Calculated properties

At the HLE16 level, RbCuZnS2 [No. 67] (remark: doubtful) shows a harmonic average of the effective mass of holes over crystal directions of 1.667 m0.
At the DFT (PBEsol) level, FrRuF6 [No. 166] (remark: doubtful) shows a harmonic average of the effective mass of holes over crystal directions of 8.934 m0.
According to rVV10, a 2D sheet of Ga2SnI6 [No. 146] (2 monolayers) has a harmonic average of the effective mass of holes over crystal directions of 2.447 m0.
According to r2SCAN+D3(BJ), a 2D sheet of Hf3Pt2Se10 [No. 12] (2 monolayers) has a harmonic average of the effective mass of holes over crystal directions of 0.426 m0.
At the AM05 level, K2TeI2Br2 [No. 69] shows a harmonic average of the effective mass of holes over crystal directions of 2.232 m0 and a K2TeI4–K2TeBr4 mixing energy (I4/mmm endmembers as reference) of -0.386 meV atom⁻¹.
At the HSE06 hybrid DFT level, MgHg3S4 [P-43m] shows a harmonic average of the effective mass of holes over crystal directions of 0.332 m0.
At the r2SCAN+rVV10 level, Rb2MnHgCl6 [Fm-3m] (remark: not the ground state; doubtful) shows a harmonic average of the effective mass of holes over crystal directions of 0.551 m0.
At the HISS level, Ba2MnB2O6 [No. 12] (remark: not the ground state; doubtful) shows a harmonic average of the effective mass of holes over crystal directions of 1.461 m0.
At the rVV10 level, a 2D sheet of InGaSe3 [No. 11] (4 monolayers) shows a harmonic average of the effective mass of holes over crystal directions of 0.413 m0.
At the r2SCAN meta-GGA level, RbNa2Au3BiSb [No. 160] shows a harmonic average of the effective mass of holes over crystal directions of 0.125 m0 and a RbNa2Au3Bi2–RbNa2Au3Sb2 mixing energy (R-3m endmembers as reference) of 0.955 meV atom⁻¹.
At the r2SCAN+D3(BJ)-ATM level, Li2BrI [No. 8] (remark: doubtful) shows a harmonic average of the effective mass of holes over crystal directions of 1.252 m0.
According to HSE06 hybrid DFT, AgZnPSO3 [P1] has a harmonic average of the effective mass of holes over crystal directions of 2.222 m0 and an AgZnPO4–AgZnPS4 mixing energy (I-4 endmembers as reference) of -12.00 meV atom⁻¹.
At the HSE06 hybrid DFT level, Cu2CaSiTe4 [No. 42] (remark: doubtful) shows a harmonic average of the effective mass of holes over crystal directions of 0.499 m0.
According to r2SCAN+D3(BJ), ZrOTe [P4/nmm] has a harmonic average of the effective mass of holes over crystal directions of 0.434 m0.
At the BEEF-vdW level, CsAuH3 [No. 139] shows a harmonic average of the effective mass of holes over crystal directions of 0.696 m0.
According to r2SCAN meta-GGA, Bi4Se4ICl3 [Pm] has a harmonic average of the effective mass of holes over crystal directions of 2.025 m0.
At the r2SCAN+D4 level, InGa2Al3P6 [C2] shows a harmonic average of the effective mass of holes over crystal directions of 0.302 m0.
At the DFT (PBEsol) level, CsI2F [No. 123] shows a harmonic average of the effective mass of holes over crystal directions of 1.240 m0.
At the DFT (PBEsol) level, BeZn2STe2 [No. 186] shows a harmonic average of the effective mass of holes over crystal directions of 0.277 m0, a polycrystalline shear modulus in the Voigt-Reuss-Hill approximation of 29.84 GPa, a Hill-averaged Young's modulus of 76.76 GPa, a C11 of 99.84 GPa and a C12 of 38.81 GPa.
According to LAK, Rb2TeBr3ClI2 [No. 8] has a harmonic average of the effective mass of holes over crystal directions of 1.052 m0.
At the r2SCAN meta-GGA level, a 2D sheet of ScBi2SbSe6 [No. 8] (2 monolayers) shows a harmonic average of the effective mass of holes over crystal directions of 0.816 m0.
According to r2SCAN meta-GGA, Ga3SiCP3 [No. 6] has a harmonic average of the effective mass of holes over crystal directions of 0.333 m0, a polycrystalline shear modulus in the Voigt-Reuss-Hill approximation of 73.51 GPa, a Hill-averaged Young's modulus of 179.3 GPa, a Hill-averaged Poisson ratio of 0.220, an empirically estimated Vickers hardness of 11.10 GPa and a polycrystalline longitudinal sound velocity of 7.053 km/s.
According to DFT (PBEsol), NaF3 [No. 166] (remark: doubtful) has a harmonic average of the effective mass of holes over crystal directions of 4.974 m0.
At the r2SCAN meta-GGA level, Ba6TiO8 [No. 225] (remark: doubtful: two programs disagree under PBEsol) shows a harmonic average of the effective mass of holes over crystal directions of 1.071 m0.